Computed values

KBa₂VO₅ (I4/mcm) was studied in hybrid DFT (HSE06), where its computed min. direct gap equals 2.96 eV.

Within hybrid DFT (HSE06), SiTeSe (Cc) is found to have a computed min. direct gap of 2.63 eV and a computed Eg (with SOC) of 2.23 eV.

MgHfWN₄ (P4₁22) was studied in hybrid DFT (HSE06), where its computed min. direct gap equals 2.52 eV and its computed Eg (with SOC) equals 2.52 eV.

Within hybrid DFT (HSE06), Ca₂Mg₂ThGe₃O₁₂ (I4̄2d) is found to have a computed min. direct gap of 4.97 eV.